| Compound | Space group | Case | measured | Method | Result |
|---|---|---|---|---|---|
| SnGeTe2 | Cm | (010) surface, 4.3 Å film | - | HSE06@PBE | calculated lowest direct band-gap energy E<sub>dir</sub> 0.991 eV |
| Y4P2Se3 | P-43m | - | - | PBE | volume 32.1 Å^3/atom |
| FeS (iron monosulfide) | - | 2D sheet | - | WC | work function Φ 4.87 eV |
| alpha-Ga2O3 | R-3c | (0001) surface, 9.1 Å film | Ga2O3 (C2/m): electron affinity = 4 eV | revTPSS | electron affinity (EA) 4.14 eV |